First-principles data

[HSE06 on r2SCAN geometries] SZn (F4̄3m, no. 216), intrinsic SF on (111), ε_∥ = −2% (biaxial, in-plane, tension positive): step in an electron's potential energy across the fault (going towards the cation face) = 0.010 eV